Simulation summary

With r2SCAN ΔSCF on r2SCAN+rVV10 geometries, we obtain for a surface Al atom (bonded to 3 O, and to N of the adsorbate; 0.5 Å above the adsorbate-free surface's top heavy atom) beside reacted Ta(NMe2)5 (split into C8H24N4Ta (on Al and O) and C2H6N (on Al)) on pristine (0001) facet of α-phase Al₂O₃ (coverage 0.73 per nm²) (remark: its lab check passed, but had no case like this; other products may be lower) a core-level Al 2p3/2 binding-energy shift (relative to the substrate's own line) of -1.38 eV, an initial-state part of the Al 2p3/2 shift (relative to the substrate's own line) of -1.59 eV and a final-state (screening) part of the Al 2p3/2 shift (relative to the substrate's own line) of 0.21 eV.